DFT (r2SCAN) run on hexagonal scandium antimonide (P63/mmc) finished: density of states N(E) averaged over approximately EF ± 0.2 eV = 0.188 states/eV per atom, Fermi velocity averaged over the Fermi surface = 4.938 10⁵ m/s, G_VRH = 43.23 GPa, E_VRH = 107.6 GPa, elastic stiffness constant C11 = 108.4 GPa, elastic stiffness constant C12 = 44.32 GPa
hybrid DFT (HSE06) run on tetragonal VNi7Ge2 (I4/mmm) finished: density of states N(E) averaged over approximately EF ± 0.2 eV = 0.257 states/eV per atom
rVV10 run on monoclinic HfZrTaTe6 (Cm) finished: density of states N(E) averaged over approximately EF ± 0.2 eV = 0.492 states/eV per atom, G_VRH = 20.43 GPa, E_VRH = 50.43 GPa, polycrystalline Poisson's ratio ν (Hill average) = 0.234
LAK run on MnNi3S4 (P-43m) finished: density of states N(E) averaged over approximately EF ± 0.2 eV = 0.546 states/eV per atom
SOGGA11 run on tetragonal YNi2Ge2 (P4/nmm), lattice parameters set to YPt2Ge2 values finished: density of states N(E) averaged over approximately EF ± 0.2 eV = 0.703 states/eV per atom
AM05 run on monoclinic TaNb2W3Al2 (C2) finished: density of states N(E) averaged over approximately EF ± 0.2 eV = 0.989 states/eV per atom
rev-vdW-DF2 run on rhombohedral SnZn4SSe4 (R3m) finished: density of states N(E) averaged over approximately EF ± 0.2 eV = 0.124 states/eV per atom
SCAN+rVV10 run on ordered GeS1.5Te0.5, freestanding sheet, -1.6% in-plane biaxial strain finished: density of states N(E) averaged over approximately EF ± 0.2 eV = 0.229 states/eV per atom